First-principles data

hybrid DFT (HSE06) predicts that rhombohedral Pt₂PdNi₄ (space group R3m) (spin polarization neglected) has a cell volume per atom of 13 Å^3/atom.
PET-OMat-S (machine-learned potential) predicts that tetragonal ScTi₃P₂ (space group I4mm) has a C44 of 82.78 GPa, a Poisson's ratio νH in the Hill approximation of 0.249, a vL (polycrystal) of 7.238 km/s, a speed of sound (shear waves, polycrystal) of 4.186 km/s and a ΘD (elastic) of 552.8 K.
SOGGA gives cubic CdRhTe (space group F4̄3m) a cell volume per atom of 21 Å^3/atom.
MACE-MPA-0 (machine-learned potential) predicts that rhombohedral Fe₂Ir₂Pd₃ (space group R3m) has a GH of 86.41 GPa, a VRH-averaged elastic modulus E of 226.7 GPa, a C11 of 351.0 GPa, a C12 of 145.9 GPa, a C13 of 115.1 GPa and a C33 of 354.1 GPa.